formula	symmetry	system	theory	remark	result
orthorhombic Cu2ZnGeSe2S2	Fmm2, No. 42	(010)-oriented surface, terminated by ZnGeS2 over Cu2Se2, from the bulk band edges	HSE	-	ionization energy 5.67 eV
GeSSe (Se content 10.4%)	Pnma, No. 62	random alloy	HSE	-	band gap from the valence band maximum to the conduction band edge near k = (0, 0.48, 0.09) 1.72 eV; band gap from the valence band maximum to the conduction band edge near k = (0, 0.38, 0.22) 1.76 eV
tetragonal MgTaIr2	I4/mmm, No. 139	-	r²SCAN	-	density of states at the Fermi level with spin-orbit coupling 0.23 per eV per atom; E_coh with spin-orbit coupling 6.17 eV per atom
monoclinic ordered NbTe0.5S1.5	Pm, No. 6	-	r2SCAN+rVV10	-	layer thickness d (between outermost atomic centres) 3.54 Å; relaxation strain of the exfoliated layer 0.0 %; d_interlayer (bulk) 6.49 Å; shortest distance between atoms in adjacent layers 3.60 Å
Th2O(PO4)2	Cmce	C on O's site, site 16g at 0.17 0.18 0.42	DD-RSH-CAM	further charges may be stable	(4+/2+) level relative to the valence band maximum 3.22 eV; (4+/2+) level's depth below the conduction band minimum 6.04 eV; (2+/0) level relative to the valence band maximum 4.47 eV; (2+/0) level's depth below the conduction band minimum 4.79 eV; acceptor ionization energy (0/-) 5.35 eV; (0/-) level's depth below the conduction band minimum 3.91 eV
rhombohedral Sn3TeSe8	R-3m, No. 166	F_Se, site multiplicity 18, Wyckoff letter h, frac. coords 0.16 0.84 0.08	r2SCAN+rVV10 with HSE06 band edges	-	(+/0) level relative to the valence band maximum 0.29 eV; donor ionization energy (+/0) 0.01 eV
AgCd2GaS4	Pmn21	interstitial H, in the growth that favours it most	r2SCAN with HSE06 band edges	-	formation energy E_f of the defect with charge +1 for a Fermi level at the top of the valence band 0.02 eV; formation energy E_f of the defect with charge -1 for a Fermi level at the top of the valence band 4.06 eV
monoclinic V12O29	C2/m, No. 12	-	r²SCAN	-	E_form -2.48 eV per atom
monoclinic ZnWO4 (zinc tungstate)	P2/c, No. 13	Sm_Zn	r2SCAN with HSE06 band edges	further charges may be stable; 4f levels left out	(+/0) level relative to the valence band maximum 3.92 eV; donor ionization energy (+/0) 0.47 eV
monoclinic Cu2CdSiSe3S	Cm, No. 8	P_Si, at the chemical potential limit most favorable to the defect	r2SCAN with HSE06 band edges	-	formation energy E_f of the defect with charge +1 for a Fermi level at the top of the valence band 1.05 eV; formation energy E_f of the defect with charge 0 for a Fermi level at the top of the valence band 2.29 eV; formation energy E_f of the defect with charge -1 for a Fermi level at the top of the valence band 3.79 eV
zircon-type hafnium orthosilicate	-	B_Si-B_Si associate	r²SCAN	-	complex binding energy for B_Si^{-} + B_Si^{-} -> (B_Si-B_Si)^{2-} (energy released on pairing) -0.15 eV
2H-molybdenum disulphide	P63/mmc, No. 194	N_S-Se_S associate	HSE	N_S–Se_S(-1) has its parts in two layers	spin magnetic moment in the -1 charge state 0 Bohr magnetons
BaPd(PO4)2	C2/m	Pd on Ba's site, in equilibrium with the phases into which the crystal would decompose	r2SCAN with HSE06 band edges	further charges may be stable	formation energy ΔEf with the Fermi level at the center of the bandgap 1.82 eV
monoclinic Sr2(CN2)Cl2	C2/m, No. 12	Co_Sr, at the chemical potential limit most favorable to the defect	r2SCAN with HSE06 band edges	further charges may be stable	formation energy E_f of the defect with charge +3 for a Fermi level at the top of the valence band 3.63 eV; formation energy E_f of the defect with charge +2 for a Fermi level at the top of the valence band 3.29 eV; formation energy E_f of the defect with charge +1 for a Fermi level at the top of the valence band 2.74 eV; formation energy E_f of the defect with charge 0 for a Fermi level at the top of the valence band 3.48 eV; formation energy E_f of the defect with charge -1 for a Fermi level at the top of the valence band 6.71 eV; formation energy E_f of the defect with charge -2 for a Fermi level at the top of the valence band 11.78 eV
Hf3ZrO8	P1	interstitial Hf	r2SCAN with HSE06 band edges	further charges may be stable	(4+/3+) level relative to the valence band maximum 4.02 eV; (4+/3+) level's depth below the conduction band minimum 1.76 eV; (3+/0) level relative to the valence band maximum 4.21 eV; (3+/0) level's depth below the conduction band minimum 1.57 eV
orthorhombic CaGaO(BO3)	Ccc2, No. 37	Be_B	r2SCAN with HSE06 band edges	-	(2+/+) level relative to the valence band maximum 0.82 eV; (2+/+) level's depth below the conduction band minimum 5.03 eV; (+/0) level relative to the valence band maximum 1.45 eV; donor ionization energy (+/0) 4.41 eV; acceptor ionization energy (0/-) 1.67 eV; (0/-) level's depth below the conduction band minimum 4.19 eV